Computed values

- β-Si₃N₄ [P6₃/m, No. 176], complex formed by a substitutional O impurity at the N site and a H interstitial defect, N site type: 3 × Si at mean 1.74 Å, spin polarization 1 μB at q = -1 and 0 μB at q = -2, metastable minimum used for q = -1: DD-r²SCAN (remark: one charge is never the lowest (negative U); it has rearranged away from the named sites; the pair isn't bound at some charges) charge-state transition level (-/2-) referenced to the VBM 4.65 eV, charge-state transition level (-/2-) under the CBM 2.31 eV
- 3R-MoS₂, substitutional Rh impurity at the Mo site: G0W0 from r²SCAN + r²SCAN+rVV10 relaxation energies (remark: less sure for a partly filled d or f shell; a doubtful quasiparticle; not converged with the cell's size; not checked against measurements) charge-state transition level (0/-) referenced to the VBM 0.67 eV
- zinc-blende GaAs [F4̄3m, No. 216], complex formed by a substitutional Se impurity at the As site and an As vacancy, total spin moment of 0 μB in the 0 charge state and 1 μB in the -1 charge state: DFT (r2SCAN) (remark: one charge is never the lowest (negative U); the same atoms are lower as another defect; it has rearranged away from the named sites; this method missed its lab check) charge-state transition level (0/-) referenced to the VBM 0.45 eV, charge-state transition level (0/-) under the CBM 0.51 eV
- corundum (Al₂O₃), substitutional C impurity at the Al site, total spin moment of 2 μB in the +3 charge state and 1 μB in the +2 charge state: DD-r²SCAN charge-state transition level (3+/2+) referenced to the VBM 1.31 eV, charge-state transition level (3+/2+) under the CBM 8.84 eV
- ferroelectric LiNbO3 [R3c], Zr on Nb's site: hybrid DFT (HSE06) (remark: less sure for a partly filled d or f shell; the host's gap is unsure) charge-state transition level (3+/+) referenced to the VBM 1.23 eV, charge-state transition level (3+/+) under the CBM 3.90 eV, charge-state transition level (+/-) referenced to the VBM 1.28 eV, charge-state transition level (+/-) under the CBM 3.85 eV
- monoclinic ZrO2 [P21/c], interstitial Zr, net spin 0 μB at charge 0 and 1 μB at charge -1, in a metastable form at charge 0: DFT (r2SCAN) (remark: this method missed its lab check) charge-state transition level (0/-) referenced to the VBM 4.13 eV, charge-state transition level (0/-) under the CBM 0.02 eV
- stibnite (Sb₂S₃), Ru interstitial defect: G0W0 from r²SCAN + r²SCAN+rVV10 relaxation energies (remark: a lower state may be missing; less sure for a partly filled d or f shell; not converged with the cell's size; not checked against measurements) charge-state transition level (3+/2+) referenced to the VBM 0.53 eV, charge-state transition level (2+/2-) referenced to the VBM 1.24 eV
- wurtzite BeO, substitutional Cd impurity at the Be site: hybrid DFT (HSE06) (remark: the host's gap may be too narrow) charge-state transition level (+/0) referenced to the VBM 0.30 eV, charge-state transition level (+/0) under the CBM 9.27 eV
- HfSiO₄ [I4₁/amd, No. 141], substitutional Fe impurity at the Hf site, overall spin moment 7 μB when the defect charge is +1, 6 μB when it is 0, metastable arrangement when it is +1: HISS (remark: the spin is unsure; this method missed its lab check) charge-state transition level (+/0) referenced to the VBM 0.80 eV, charge-state transition level (+/0) under the CBM 7.41 eV
- ZB InP, native In interstitial, total spin moment of 0 μB in the +3 charge state and 1 μB in the +2 charge state: DFT (r2SCAN) (remark: this method missed its lab check) charge-state transition level (3+/2+) referenced to the VBM 0.36 eV, charge-state transition level (3+/2+) under the CBM 0.67 eV
- hexagonal BN, B-on-N antisite, total spin moment of 1 μB in the -1 charge state and 0 μB in the -2 charge state: HISS (remark: this method missed its lab check) charge-state transition level (-/2-) referenced to the VBM 5.38 eV, charge-state transition level (-/2-) under the CBM 0.88 eV
- Ge4SeS3 [P-1], O on S's site, an ordered alloy, on the 2i site with 3 Ge neighbours at a mean 2.43 Å: hybrid DFT (HSE06) (remark: a charge may not be stable) charge-state transition level (0/2-) referenced to the VBM 1.53 eV, charge-state transition level (0/2-) under the CBM 0.10 eV
- rock-salt MgO, Mg vacancy, total spin moment of 3 μB in the +1 charge state and 2 μB in the 0 charge state: DFT (r2SCAN) (remark: one charge would lose its carrier to a band; depends on the cell's size; this method missed its lab check) charge-state transition level (+/0) referenced to the VBM -0.08 eV, charge-state transition level (+/0) under the CBM 5.78 eV
- beta-Ga2O3 [C2/m], Ir on Ga's site, on the Ga site with 6 O neighbours at a mean 2.00 Å, net spin 1 μB at charge +1 and 0 μB at charge 0: hybrid DFT (HSE06) charge-state transition level (+/0) referenced to the VBM 2.32 eV, charge-state transition level (+/0) under the CBM 1.89 eV; vs experiment: Ga2O3 (C2/m): defect level below the conduction band = 2.25 eV (single crystal, for Ir, deep donor, Ir3+/Ir4+, Ga(II) site, optical threshold, photoinduced IR absorption)
- tellurobismuthite (Bi₂Te₃), W interstitial defect: r²SCAN+rVV10 with HSE06 band edges (remark: a lower state may be missing; spin-orbit coupling matters here, and is left out; less sure for a partly filled d or f shell; this method missed its lab check) charge-state transition level (3+/2+) referenced to the VBM 0.69 eV, charge-state transition level (3+/2+) under the CBM 0.15 eV, charge-state transition level (2+/0) referenced to the VBM 0.71 eV, charge-state transition level (2+/0) under the CBM 0.13 eV
- rhombohedral BaTiO3 [R3m], K on Ti's site: hybrid DFT (HSE06) (remark: the host's gap is unsure) charge-state transition level (-/3-) referenced to the VBM 1.44 eV, charge-state transition level (-/3-) under the CBM 2.72 eV
- cristobalite-like GeSe₂ [I4̄2d, No. 122], substitutional Pb impurity at the Ge site: DD-RSH-CAM (remark: spin-orbit coupling matters here, and is left out; a charge may not be stable) charge-state transition level (2+/0) referenced to the VBM 0.12 eV, charge-state transition level (2+/0) under the CBM 2.73 eV
- 4H-SiC, complex formed by a substitutional S impurity at the C site and a Si vacancy, on a hexagonal C lattice site and a quasi-cubic Si lattice site, total spin moment 2 μB in the 0 charge state and 1 μB in the -1 charge state: DFT (r2SCAN) (remark: the spin is unsure; this method missed its lab check) charge-state transition level (0/-) referenced to the VBM 1.49 eV, charge-state transition level (0/-) under the CBM 1.12 eV
- ordered In₀.₅Al₀.₅P [P4̄m2, No. 115], substitutional Hf impurity at the Al site: r²SCAN with HSE06 band edges + a polaron self-interaction correction (remark: spin-orbit coupling matters here, and is left out; less sure for a partly filled d or f shell; this method missed its lab check) charge-state transition level (+/0) referenced to the VBM 1.66 eV, charge-state transition level (+/0) under the CBM 0.61 eV
- Aurivillius-phase SrBi2Ta2O9 [Cmc21], Y on Bi's site: r²SCAN with HSE06 band edges (remark: the carriers may be the host's own; a charge may not be stable; less sure for a partly filled d or f shell; the host's gap is unsure; the carriers probably lie mostly on the host's atoms) charge-state transition level (4+/0) referenced to the VBM 0.83 eV, charge-state transition level (4+/0) under the CBM 2.93 eV
- luzonite Ga₀.₇₅Al₀.₂₅As [P4̄3m, No. 215], substitutional Ba impurity at the Ga site, ordered phase of the alloy: r²SCAN with HSE06 band edges (remark: this method missed its lab check) charge-state transition level (+/0) referenced to the VBM 0.24 eV, charge-state transition level (+/0) under the CBM 1.44 eV, charge-state transition level (0/-) referenced to the VBM 0.74 eV, charge-state transition level (0/-) under the CBM 0.93 eV
- Si2CN4 [Aea2], interstitial Ti: hybrid DFT (HSE06) (remark: a lower state may be missing; less sure for a partly filled d or f shell; a charge may not be stable; the host's gap may be too narrow; this method missed its lab check) charge-state transition level (0/-) referenced to the VBM 3.89 eV, charge-state transition level (0/-) under the CBM 1.90 eV, charge-state transition level (-/2-) referenced to the VBM 4.10 eV, charge-state transition level (-/2-) under the CBM 1.68 eV
- 1T-HfS₂, substitutional Ag impurity at the Hf site: DD-RSH-CAM (remark: less sure for a partly filled d or f shell; a lower state may be missing) charge-state transition level (-/2-) referenced to the VBM 0.91 eV, charge-state transition level (-/2-) under the CBM 1.16 eV, charge-state transition level (2-/3-) referenced to the VBM 1.57 eV, charge-state transition level (2-/3-) under the CBM 0.50 eV
- hexagonal GeO₂, substitutional Gd impurity at the Ge site: hybrid DFT (HSE06) (remark: the carriers may be the host's own; a charge may not be stable; the host's gap may be too narrow; not checked against measurements; 4f levels left out) charge-state transition level (3+/2+) referenced to the VBM 0.66 eV, charge-state transition level (3+/2+) under the CBM 4.92 eV
- HfZrO4 [Pc], vacancy of O next to a vacancy of O, on the O site with 2 Hf + 1 Zr neighbours at a mean 2.11 Å and the O site with 2 Hf + 2 Zr neighbours at a mean 2.19 Å, net spin 1 μB at charge +3 and 0 μB at charge +2, in a metastable form at charge +3: DD-r²SCAN (remark: one charge is never the lowest (negative U); the pair isn't bound at some charges) charge-state transition level (3+/2+) referenced to the VBM 3.98 eV, charge-state transition level (3+/2+) under the CBM 2.35 eV
- diamond cubic Si [Fd3̄m, No. 227], complex formed by Pt on a lattice site and S on a lattice site, total spin moment of 1 μB in the +1 charge state and 2 μB in the 0 charge state: DD-r²SCAN (remark: the spin is unsure) charge-state transition level (+/0) referenced to the VBM 0.66 eV, charge-state transition level (+/0) under the CBM 0.49 eV
- zinc-blende CdTe [F-43m], As on Cd's site: DD-RSH-CAM (remark: spin-orbit coupling matters here, and is left out; a lower state may be missing) charge-state transition level (+/0) referenced to the VBM 1.43 eV, charge-state transition level (+/0) under the CBM 0.53 eV, charge-state transition level (0/-) referenced to the VBM 1.75 eV, charge-state transition level (0/-) under the CBM 0.21 eV; vs experiment: CdTe (F-43m): defect level above the valence band = 90 meV (polycrystal, for As, acceptor, low-temperature photoluminescence)
- Cl_Se + V_Se pair on opposite faces of a free-standing 2H-MoSe₂ monolayer: dielectric-dependent range-separated hybrid r²SCAN (remark: such values missed their lab check) charge-state transition level (+/0) referenced to the VBM 0.86 eV, charge-state transition level (+/0) under the CBM 1.57 eV, vacuum-aligned ε(+1/0) -5.12 eV, charge-state transition level (0/-) referenced to the VBM 1.84 eV, charge-state transition level (0/-) under the CBM 0.60 eV, vacuum-aligned ε(0/-1) -4.15 eV
- B3 AlAs, substitutional O impurity at the As site, total spin moment of 1 μB in the 0 charge state and 0 μB in the -1 charge state: DD-r²SCAN charge-state transition level (0/-) referenced to the VBM 1.61 eV, charge-state transition level (0/-) under the CBM 0.74 eV
- ordered Ga₀.₇₅Al₀.₂₅P [P4̄3m, No. 215], substitutional Ru impurity at the Ga site, ordered phase of the alloy: r²SCAN with HSE06 band edges (remark: less sure for a partly filled d or f shell; a charge may not be stable) charge-state transition level (-/2-) referenced to the VBM 2.04 eV, charge-state transition level (-/2-) under the CBM 0.25 eV
- LiNbO3-type LiTaO₃, substitutional Pt impurity at the Li site: hybrid DFT (HSE06) (remark: spin-orbit coupling matters here, and is left out; less sure for a partly filled d or f shell; the carriers may be the host's own; a charge may not be stable; the host's gap is unsure) charge-state transition level (4+/3+) referenced to the VBM 0.62 eV, charge-state transition level (4+/3+) under the CBM 4.80 eV
- rhombohedral Bi₂Se₃, Ta interstitial defect: DD-RSH-CAM (remark: a lower state may be missing; spin-orbit coupling matters here, and is left out; less sure for a partly filled d or f shell; an unsure finite-size correction; a charge may not be stable; this method missed its lab check) charge-state transition level (5+/4+) referenced to the VBM 0.38 eV, charge-state transition level (5+/4+) under the CBM 0.36 eV